| crystal | symmetry | case | theory | surface energy σ [J/m^2] |
|---|---|---|---|---|
| SnNb4Se8 | F-43m | (001) facet, 15.8 Å thick layer | PET-OMAD-S (machine-learned potential) | 0.32 |